clean Mo(110), band of the symmetric Mo-C stretch of CH bonded to two C and two Mo (mixed with the Mo-C stretch of CH bonded to two C and Mo; skeletal bend at CH bonded to two C and two Mo; one mode per cell) at the reacting site before the step C5H5* → C5H4* + H* (earlier: Cp is adsorbed alone), supercell cross-section 1.1 nm² by DFT-PBEsol (remark: such values missed their lab check in r2SCAN+rVV10) -> wave number (harmonic) 371 1/cm
monoclinic zirconia, pair made of the oxygen vacancy and substitutional silicon on the zirconium site, charge +2, at a 4-fold site of O and a 3-fold site of O, C1 symmetry, local vibrational mode: the highest of 2, mainly a stretch of O-Si by RPBE at r2SCAN's lattice (remark: its lab check passed, but had no case like this; may lie within the host's longitudinal optical band) -> wave number within the harmonic approximation 825 1/cm
amorphous InGaZnO$_4$ with a surface OH density of 6.9 nm⁻², band of the O-H stretch of hydrogen-bonded OH bonded to two Zn (one mode per cell) at the reacting site before the step O-H* + O-WF5* → (O)2WF4* + HF (earlier: WF6 binds at O-H and loses F as HF), supercell cross-section 1.2 nm² by r2SCAN+rVV10 (remark: such values missed their lab check in r2SCAN+rVV10; one small patch, and a learned potential made the glass) -> wave number (harmonic) 3700 1/cm, harmonic vibrational frequency upon H-to-D isotopic substitution 2695 1/cm
amorphous SiO$_2$ with a surface OH density of 4.1 nm⁻², band of the C-C stretch of CH2 bonded to C and Si (mixed with the C-C stretch of CH3 bonded to C; rock of CH3 bonded to C; one mode per cell) at the reacting site after the step O-H* + Si(nPr)(OMe)3 → O-Si(nPr)(OMe)2* + MeOH, supercell cross-section 1.5 nm² by rev-vdW-DF2 (remark: such values missed their lab check in r2SCAN+rVV10; one small patch, and a learned potential made the glass; the product may have lower forms) -> wave number (harmonic) 886 1/cm
bare p(2x2) Ge(100) slab with buckled Ge–Ge dimers, gain peak (mostly the antisymmetric deformation of CH3 bonded to N; the lower in wavenumber of 2 such) in the infrared difference spectrum (after less before, reacting groups only, field normal to the surface, 20 cm-1 line width) of the step Hf(NMe2)4 → Hf(NMe2)3* + NMe2*, supercell cross-section 1.3 nm² by r2SCAN+rVV10 (remark: the product may have lower forms) -> wave number (harmonic) 1470 1/cm
hexagonal La2O3 in P-3m1, N on O's site next to Zr on La's site, charge 0, at a 4-fold site of O, C3v symmetry, local vibrational mode: the 2nd highest of 2, mostly of atoms other than the defect's N by HSE06 at r2SCAN's lattice (remark: its lab check passed, but had no case like this; may lie within the host's longitudinal optical band) -> wave number within the harmonic approximation 574 1/cm
Si(110) surface with all other sites capped by H, band of the Si-H stretch of SiH bonded to three Si (the lower in wavenumber of 2 such; one mode per cell) at the reacting site after the step H2O(g) → OH* + H* (at two bonded surface atoms (bare Si and bare Si)), supercell cross-section 1.3 nm² by DFT-PBEsol (remark: the product may have lower forms) -> wave number (harmonic) 2015 1/cm
(NH$_2$ + H)/GaN(10$\bar{1}$0) at full coverage (one NH$_2$ atop each surface Ga, one H atop each surface N), band of the Ga-N stretch of NH2 bonded to Ga (mixed with the antisymmetric Ga-N stretch of NH bonded to three Ga; 6 modes per cell), supercell cross-section 1.0 nm² by r2SCAN+rVV10 -> intensity-weighted mean harmonic frequency 616 1/cm, harmonic vibrational frequency upon H-to-D isotopic substitution 590 1/cm
clean Rh(111), band of the skeletal bend at B bonded to two F and two Rh (mixed with the symmetric B-F stretch of F bonded to B; the higher in wavenumber of 2 such; one mode per cell) at the reacting site before the step F* + BF2* → BF3 (earlier: BF3 dissociates at its bond to F), supercell cross-section 1.0 nm² by DFT-PBEsol (remark: such values missed their lab check in r2SCAN+rVV10) -> wave number (harmonic) 534 1/cm
alpha-quartz germanium dioxide, pair made of substitutional phosphorus on the germanium site and substitutional hafnium on the germanium site, charge +1, C1 symmetry, local vibrational mode: the 3rd highest of 9, mainly a stretch of O-P by DFT (r2SCAN) (remark: its lab check passed, but had no case like this) -> wave number within the harmonic approximation 1066 1/cm, harmonic vibrational frequency with ¹⁸O substituted for ¹⁶O at an O site 1.55 Å from the defect P atom 1051 1/cm
Ru(0001), with a quarter layer of O in hcp hollows (2×2), band of the bend of CH bonded to two C and Ru (mixed with the C-C stretch of CH bonded to two C and Ru; the highest in wavenumber of 7 such; 2 modes per cell) at the reacting site after the step RuCp2 → Ru(C5H5)* + C5H5*, 1.0 nm² cell by rev-vdW-DF2 (remark: such values missed their lab check in r2SCAN+rVV10; another conformer than in r2SCAN+rVV10; the product may have lower forms) -> intensity-weighted mean harmonic frequency 1395 1/cm
hydroxylated (001) surface of monoclinic HfO$_2$ with 7.6 bridging OH groups per nm², band of the Mo-Cl stretch of Cl bonded to Mo (one mode per cell) at the reacting site before the step O-H* + O-MoO2Cl* → (O)2MoO2* + HCl (earlier: MoO2Cl2 binds at O-H and loses Cl as HCl), supercell cross-section 1.1 nm² by r2SCAN+rVV10 (remark: such values missed their lab check in r2SCAN+rVV10; less sure, as it couples to atoms that were held) -> wave number (harmonic) 319 1/cm, harmonic vibrational frequency upon H-to-D isotopic substitution 318 1/cm
rutile SnO2 in P42/mnm, Ga on Sn's site next to N on O's site, charge +4, C1 symmetry, local vibrational mode: the highest of 4 found about its light atoms by HSE06 at r2SCAN's lattice (remark: its lab check passed, but had no case like this) -> wave number within the harmonic approximation 1373 1/cm
hydroxylated α-Al$_2$O$_3$(0001) slab bearing 15.3 bridging OH per square nanometer of surface, band of the symmetric C-H stretch of CH3 bonded to Si (3 modes per cell) at the reacting site before the step O-SiMe3* + ZnEt2 → O-ZnEt* + SiMe3Et (earlier: SiMe3(NMe2) binds at O-H and loses NMe2 as HNMe2), supercell cross-section 1.4 nm² by rev-vdW-DF2 (remark: such values missed their lab check in r2SCAN+rVV10) -> intensity-weighted mean harmonic frequency 2922 1/cm
alpha-calcium fluoride, pair made of the fluorine self-interstitial and substitutional oxygen on the fluorine site, charge 0, C3v symmetry, local vibrational mode: the only one found about its light atoms, mainly a stretch of F-O by HSE06 at r2SCAN's lattice (remark: the ground state's spin is unsure; the defect has a further local mode, which wasn't calculated) -> wave number within the harmonic approximation 957 1/cm
wurtzite zinc oxide in P6$_3$mc, pair made of the oxygen vacancy and substitutional nitrogen on the oxygen site, charge +1, Cs symmetry, further mode above the host's phonon bands: the only one, largest on an O with 4 Zn as neighbours by DFT (r2SCAN) -> wave number within the harmonic approximation 601 1/cm
TiN(111) terminated by a full O layer in the next N positions, with H bound to one O in three, band of the rock of CH3 bonded to Si (the 3rd highest in wavenumber of 3 such; one mode per cell) at the reacting site after the step O-H* + SiMe3(NMe2) → O-SiMe3* + HNMe2, supercell cross-section 0.9 nm² by rev-vdW-DF2 (remark: such values missed their lab check in r2SCAN+rVV10; an idealized termination; the product may have lower forms) -> wave number (harmonic) 677 1/cm
zinc-blende ZnS in F$\bar{4}$3m, pair made of a hydrogen interstitial and the zinc vacancy, charge -1, C3v symmetry, local vibrational mode: the highest of 3, mainly a stretch of S-H by DFT (r2SCAN) -> wave number within the harmonic approximation 2500 1/cm, harmonic mode frequency ω (64-site supercell, Brillouin zone sampled at one point) 2507 1/cm, ω$_{harm}$ (defect H → D) 1796 1/cm, ω$_{harm}$ (³²S → ³⁴S, one atom 1.36 Å from the defect H) 2498 1/cm
zinc-blende SiGe in F-43m, C on Si's site next to a vacancy of Si, an ordered alloy, charge -1, Cs symmetry, local vibrational mode: the highest of 3 by DFT (r2SCAN) (remark: the ground state's spin is unsure; a nearby empty level may soften the modes too much; the cell may be too small) -> wave number within the harmonic approximation 522 1/cm, harmonic mode frequency ω (64-site supercell, Brillouin zone sampled at one point) 526 1/cm, harmonic vibrational wavenumber after ¹²C → ¹³C isotopic substitution of the defect's C 503 1/cm
clean Ir(111), band of the antisymmetric deformation of CH3 bonded to N (mixed with the umbrella of CH3 bonded to N; the higher in wavenumber of 2 such; 16 modes per cell) at the reacting site after the step Hf(NMe2)4 → Hf(NMe2)3* + NMe2*, supercell cross-section 1.0 nm² by r2SCAN+rVV10 (remark: such values missed their lab check in r2SCAN+rVV10; the product may have lower forms) -> intensity-weighted mean harmonic frequency 1475 1/cm, harmonic vibrational frequency upon H-to-D isotopic substitution 1056 1/cm
cubic Y2O3 in Ia-3, N on O's site next to Si on Y's site, charge 0, C1 symmetry, local vibrational mode: the 2nd highest of 4, mainly a stretch of O-Si by DFT (r2SCAN) (remark: its lab check passed, but had no case like this) -> wave number within the harmonic approximation 714 1/cm, harmonic vibrational frequency with the defect's ¹⁴N replaced by ¹⁵N 713 1/cm, ω$_{harm}$ (defect ²⁸Si → ³⁰Si) 710 1/cm, harmonic vibrational frequency with ¹⁸O substituted for ¹⁶O at an O site 1.72 Å from the defect Si atom 690 1/cm
zinc-blende GaP in F-43m, Si on Ga's site next to Si on Ga's site, charge +1, C2v symmetry, local vibrational mode: the highest of 6, shared by the defect's Si and Si by RPBE at r2SCAN's lattice -> harmonic mode frequency ω (64-site supercell, Brillouin zone sampled at one point) 444 1/cm
4H-silicon carbide in P6$_3$mc, pair made of a nitrogen interstitial and substitutional sulfur on the carbon site, 4H polytype, charge -1, Cs symmetry, local vibrational mode: the only one by DFT (r2SCAN) -> wave number within the harmonic approximation 1033 1/cm, harmonic vibrational frequency with the defect's ¹⁴N replaced by ¹⁵N 1015 1/cm
bare β-Ga2O3(010), band of the Hf-O stretch of O bonded to Ga and Hf (mixed with the Ga-O stretch of O bonded to Ga and Hf; one mode per cell) at the reacting site after the step HfCl4 → HfCl3* + Cl*, 1.4 nm² cell by r2SCAN+rVV10 (remark: such values missed their lab check in r2SCAN+rVV10; other bonds also changed, which the equation doesn't show; the product may have lower forms) -> wave number (harmonic) 910 1/cm
ZrSiO4 in I41/amd, N on O's site next to P on Si's site, charge -2, Cs symmetry, local vibrational mode: the 2nd highest of 3, in a phonon gap by DFT (r2SCAN) (remark: its lab check passed, but had no case like this) -> wave number within the harmonic approximation 779 1/cm
zinc-blende InP in F-43m, Sn on In's site next to interstitial H, charge 0, C3v symmetry, local vibrational mode: the 4th highest of 4, mostly of atoms other than the defect's H, in a phonon gap by DFT (r2SCAN) (remark: its lab check passed, but had no case like this) -> wave number within the harmonic approximation 187 1/cm